Simulation summary

Calculations on ScGaAl2 intermetallic [P4/mmm] with r2SCAN, for the best-conducting or the mean polarisation yield a first plasmon energy Ep (best-conducting or mean polarisation) of 15.25 eV. Calculations on the mercury oxide Hg5O [P-3m1] with r2SCAN+rVV10, for the best-conducting or the mean polarisation yield a first plasmon energy Ep (best-conducting or mean polarisation) of 6.81 eV. With PBEsol, for the best-conducting or the mean polarisation, we obtain for BaMg2In2 intermetallic [I4/mmm] (wavelength: 300, thickness: 10) a first plasmon energy Ep (best-conducting or mean polarisation) of 9.86 eV. Calculations on the calcium palladium antimonide CaPdSb [Pnma] with r2SCAN, for the best-conducting or the mean polarisation yield a first plasmon energy Ep (best-conducting or mean polarisation) of 13.01 eV. With r2SCAN, for the best-conducting or the mean polarisation, we obtain for HfMoSi [P4/nmm] a first plasmon energy Ep (best-conducting or mean polarisation) of 20.22 eV. With r2SCAN+rVV10, for the best-conducting or the mean polarisation, we obtain for C1 Hg3 N1 Sc3 [P3m1] (remark: above a zero of ε1 at 1.28 eV that is too damped to count) a first plasmon energy Ep (best-conducting or mean polarisation) of 11.34 eV. Calculations on Li2Au intermetallic [I4/mcm] with r2SCAN, for the best-conducting or the mean polarisation yield a first plasmon energy Ep (best-conducting or mean polarisation) of 8.43 eV. Calculations on Na2InSn intermetallic [P-3m1] with r2SCAN+rVV10, for the best-conducting or the mean polarisation yield a first plasmon energy Ep (best-conducting or mean polarisation) of 10.87 eV. With r2SCAN, for the best-conducting or the mean polarisation, we obtain for Mg2InGa intermetallic [P4/mmm] a first plasmon energy Ep (best-conducting or mean polarisation) of 12.32 eV. Calculations on the bismuth antimonide BiSb [R-3m] with r2SCAN, for the best-conducting or the mean polarisation (remark: above a zero of ε1 at 0.18 eV that is too damped to count) yield a first plasmon energy Ep (best-conducting or mean polarisation) of 14.48 eV. With r2SCAN+rVV10, for the best-conducting or the mean polarisation, we obtain for the sodium rhodium hydride Na4RhH4 [I4/m] a first plasmon energy Ep (best-conducting or mean polarisation) of 3.14 eV. Calculations on Na2InPb [P4/mmm] with r2SCAN+rVV10, for the best-conducting or the mean polarisation yield a first plasmon energy Ep (best-conducting or mean polarisation) of 10.64 eV. Calculations on rock-salt NbC [Fm-3m] (wavelength: 633, thickness: 10) with PBEsol, for the best-conducting or the mean polarisation (remark: above a zero of ε1 at 1.98 eV that is too damped to count) yield a first plasmon energy Ep (best-conducting or mean polarisation) of 17.32 eV. With r2SCAN+rVV10, for the best-conducting or the mean polarisation, we obtain for BaMg2SnBi [P4/nmm] (wavelength: 633, thickness: 10) (remark: above a zero of ε1 at 1.30 eV that is too damped to count) a first plasmon energy Ep (best-conducting or mean polarisation) of 11.02 eV. With r2SCAN+rVV10, for the best-conducting or the mean polarisation, we obtain for the yttrium cadmium carbide Y3CdC [Pm-3m] a first plasmon energy Ep (best-conducting or mean polarisation) of 10.22 eV. With r2SCAN, for the best-conducting or the mean polarisation, we obtain for Pt3Ga2Al4 intermetallic [P-3m1] a first plasmon energy Ep (best-conducting or mean polarisation) of 17.28 eV. With r2SCAN, for the best-conducting or the mean polarisation, we obtain for the barium germanide BaGe3 [P63/mmc] a first plasmon energy Ep (best-conducting or mean polarisation) of 11.56 eV. Calculations on the platinum palladium silicide Pt2PdSi [I4/mcm] with r2SCAN, for the best-conducting or the mean polarisation yield a first plasmon energy Ep (best-conducting or mean polarisation) of 18.32 eV. With r2SCAN, for the best-conducting or the mean polarisation, we obtain for CaAuAl [Pnma] (remark: above a zero of ε1 at 1.92 eV that is too damped to count) a first plasmon energy Ep (best-conducting or mean polarisation) of 12.63 eV. Calculations on Li5Cu2Ge2 [P-3m1] with r2SCAN+rVV10, for the best-conducting or the mean polarisation yield a first plasmon energy Ep (best-conducting or mean polarisation) of 2.46 eV. With r2SCAN, for the best-conducting or the mean polarisation, we obtain for As1 Te2 Zr2 [R-3m] a first plasmon energy Ep (best-conducting or mean polarisation) of 18.05 eV. With r2SCAN, for the best-conducting or the mean polarisation, we obtain for Cl2 O5 Os2 [I4/mmm] a first plasmon energy Ep (best-conducting or mean polarisation) of 1.73 eV. Calculations on CaZn2 [P63/mmc] with r2SCAN, for the best-conducting or the mean polarisation yield a first plasmon energy Ep (best-conducting or mean polarisation) of 11.45 eV. With PBEsol, for the best-conducting or the mean polarisation, we obtain for the barium actinium telluride BaAcTe2 [P63/mmc] (wavelength: 633, thickness: 200) a first plasmon energy Ep (best-conducting or mean polarisation) of 10.49 eV. Calculations on K2Ba2Pt intermetallic [R3m] with r2SCAN+rVV10, for the best-conducting or the mean polarisation yield a first plasmon energy Ep (best-conducting or mean polarisation) of 6.00 eV. With r2SCAN, for the best-conducting or the mean polarisation, we obtain for LiMgGa2 intermetallic [I4/mmm] a first plasmon energy Ep (best-conducting or mean polarisation) of 13.32 eV. With PBEsol, for the best-conducting or the mean polarisation, we obtain for Li2Cd2In [R3m] (wavelength: 300, thickness: 10) a first plasmon energy Ep (best-conducting or mean polarisation) of 9.14 eV. Calculations on Ca2Tl5Bi intermetallic [I4/mmm] with r2SCAN, for the best-conducting or the mean polarisation yield a first plasmon energy Ep (best-conducting or mean polarisation) of 10.65 eV. Calculations on C14 YRu2 (wavelength: 250, thickness: 10) with PBE, for the best-conducting or the mean polarisation yield a first plasmon energy Ep (best-conducting or mean polarisation) of 9.53 eV. With r2SCAN, for the best-conducting or the mean polarisation, we obtain for LiCaPb intermetallic [P-6m2] (remark: above a zero of ε1 at 0.77 eV that is too damped to count) a first plasmon energy Ep (best-conducting or mean polarisation) of 11.32 eV. With r2SCAN+rVV10, for the best-conducting or the mean polarisation, we obtain for Y2C2S [C2/m] a first plasmon energy Ep (best-conducting or mean polarisation) of 3.06 eV. Calculations on the silver sulfide Ag3S8 [R-3] with r2SCAN, for the best-conducting or the mean polarisation yield a first plasmon energy Ep (best-conducting or mean polarisation) of 2.11 eV.